First-principles data

scalar-relativistic MP2 gives an isolated neutral Sr–Lu atom pair (lowest-energy state found, zero impact parameter, as a function of c.m. collision energy) (remark: not checked against measurements) a distance of closest approach (at 10 eV) of 1.819 Å, a distance of closest approach (at 30 eV) of 1.496 Å, a distance of closest approach (at 100 eV) of 1.182 Å, a distance of closest approach (at 300 eV) of 0.930 Å and a distance of closest approach (at 1000 eV) of 0.686 Å.
scalar-relativistic ωB97M-V gives an isolated neutral Li–Kr atom pair (lowest-energy state found, zero impact parameter, as a function of c.m. collision energy) (remark: not checked against measurements) a distance of closest approach (at 1000 eV) of 0.2914 Å and a distance of closest approach (at 3000 eV) of 0.1702 Å.